At the HSE level, the (001) cubic F6FeY surface [No. 225] (slab thickness = 8.2 Å) shows a total magnetic moment per atom of 0.6 μB/atom. At the GGA-PBEsol level, tetragonal Al8Eu2Ge3Rh2Si [No. 107] shows a mass density of 5.590 g/cm3, a ⟨dNN⟩ of 2.560 Å, an a-axis length of 5.899 Å, a c-axis length of 16.59 Å, a mean nearest-neighbour (NN) distance of silicon for a coordination number of 5 of 2.543 Å and a mean nearest-neighbour (NN) distance of germanium for a coordination number of 5 of 2.577 Å.